Calculated properties

r2SCAN+rVV10 gives one He atom on free-standing monolayer H-phase MoS2 with a single S → O substitution in the upper S layer a vibrational zero-point correction to the saddle-point energy for permeation, measured from the free gas of 0.099 eV.